Simulation summary

Mo2C in Pbcn, dissolved Cd, rich limits set by the pure elements or spontaneous vacancies, ignoring other compounds by PBEsol on r2SCAN geometries (remark: the same calculation in r2SCAN missed its lab check) → Mo-rich equilibrium activation enthalpy of diffusion via V_Mo, with its most stable site as the zero of energy 5.51 eV, activation energy for Mo-vacancy-mediated diffusion at equilibrium under C-rich conditions, referenced to the most stable site 5.21 eV